{"formula": "hexagonal V2AlC (0001)/hexagonal Si3N4 (0001)", "xc": "r²SCAN+rVV10", "remark": "this method failed a lab check: work of separation", "work of separation [J/m²]": 4.35}
{"formula": "CaCu5-type YCo5 (0001)/tetragonal CuAl2 (110)", "xc": "r²SCAN+rVV10", "work of separation [J/m²]": 4.71, "shortest distance across [Å]": 2.37, "contact potential [eV]": 0.0713}
{"formula": "monoclinic La2Si2O7 (011)/cubic ZnSe (110)", "xc": "r²SCAN+rVV10", "work of separation [J/m²]": 0.591, "shortest distance across [Å]": 1.99, "interface dipole [eV]": -1.21}
{"formula": "W(110) on MgTiO3(10−14) (ilmenite structure)", "xc": "r²SCAN+rVV10", "remark": "this method failed a lab check: a work of adhesion's change between two substrates", "work of separation [J/m²]": 1.54, "work of adhesion (at most twice the metal's surface energy) [J/m²]": 1.54, "contact angle [degrees]": 127}
{"formula": "B1 NaI (110)/marcasite-type OsSb2 (110)", "xc": "r²SCAN+rVV10", "work of separation [J/m²]": 0.340, "shortest distance across [Å]": 3.07, "interface dipole [eV]": -0.210}
{"formula": "cubic KCl (100)/MoSi2-type OsAl2 (001)", "xc": "r²SCAN+rVV10", "work of separation [J/m²]": 0.358, "shortest distance across [Å]": 2.99, "interface dipole [eV]": -1.73}
{"formula": "orthorhombic CaTiO3 (100)/orthorhombic GdAlO3 (001)", "xc": "r²SCAN+rVV10", "work of separation [J/m²]": 3.22, "shortest distance across [Å]": 1.89, "interface dipole [eV]": -0.299}
{"formula": "cubic ZrO2 (110)/orthorhombic BaTiO3 (010)", "xc": "r²SCAN+rVV10", "work of separation [J/m²]": 1.72, "shortest distance across [Å]": 1.86, "interface dipole [eV]": 0.247}
{"formula": "Pnma SrHfO3(101) on Pnnm FeP2(101), fit 2", "xc": "r²SCAN+rVV10", "work of separation [J/m²]": 1.66, "shortest distance across [Å]": 1.72, "interface dipole [eV]": -1.27}
{"formula": "rhombohedral PdCoO2 (01-12)/D03 LaMg3 (110)", "xc": "r²SCAN+rVV10", "work of separation [J/m²]": 2.97, "shortest distance across [Å]": 1.91, "contact potential [eV]": 1.38}
{"formula": "rock-salt KH (100)/hexagonal CuAlO2 (10-10)", "xc": "r²SCAN+rVV10", "work of separation [J/m²]": 0.348, "shortest distance across [Å]": 1.66, "interface dipole [eV]": -1.30}
{"formula": "β-MoTe2 (001)/tetragonal YPO4 (100)", "xc": "r²SCAN+rVV10", "remark": "this method failed a lab check: work of separation", "work of separation [J/m²]": 0.405}
{"formula": "Fm-3m Na2S(111) on C2/c LaNbO4(22-1)", "xc": "r²SCAN+rVV10", "work of separation [J/m²]": 0.573, "shortest distance across [Å]": 2.15, "interface dipole [eV]": -1.01}
{"formula": "P-3m1 CaO2H2(0001) on P63/mmc WS2(0001)", "xc": "r²SCAN+rVV10", "work of separation [J/m²]": 0.245, "shortest distance across [Å]": 2.46, "interface dipole [eV]": -0.136}
{"formula": "fcc Cu (110)/hexagonal NiAs (10-10)", "xc": "r²SCAN+rVV10", "work of separation [J/m²]": 2.51, "shortest distance across [Å]": 2.45, "contact potential [eV]": -0.514}
{"formula": "delafossite PtCoO2 (01-12)/tetragonal TiH2 (101)", "xc": "r²SCAN+rVV10", "work of separation [J/m²]": 2.61, "shortest distance across [Å]": 1.77, "contact potential [eV]": 0.976}